r²SCAN predicts that NaMn2F5 (P-1, no. 2) has a formation energy of -2.9 eV per atom.

HSE06 predicts that ordered Cs0.8K0.2F (R-3m, no. 166) has a formation energy of -2.7 eV per atom.

r²SCAN predicts that silicon nitride imide (Cmc2_1, no. 36) has a formation energy of -1.1 eV per atom.

PBE gives In4Hf3O12 (R3, no. 146) a formation energy of -2.4 eV per atom.

r²SCAN gives BaCa2Bi2 (P-3m1, no. 164) a formation energy of -1.1 eV per atom.

r²SCAN predicts that copper(II) fluoride (Pbca, no. 61) has a formation energy of -1.8 eV per atom. Experiment gives CuF2 (P21/c) a formation enthalpy of -128.8 kcal/mol (single crystal, 298.15 K, fluorine combustion calorimetry).

PBE gives potassium tetrafluoroferrate(III) (Cmcm, no. 63) a formation energy of -2.5 eV per atom.

r²SCAN gives LaMnH3 (P4/mmm, no. 123) a formation energy of -0.3 eV per atom.

r2SCAN+rVV10 predicts that CaPd3Cu2As3 (Cmcm, no. 63) has a formation energy of -0.5 eV per atom.

r²SCAN predicts that KBaHgBi (F-43m, no. 216) has a formation energy of -0.8 eV per atom.

r²SCAN gives BaRu2Sb2 (I4/mmm, no. 139) a formation energy of -0.5 eV per atom.

r2SCAN+rVV10 predicts that Cs3CuAu2Sb2 (C2/m, no. 12) has a formation energy of -0.5 eV per atom.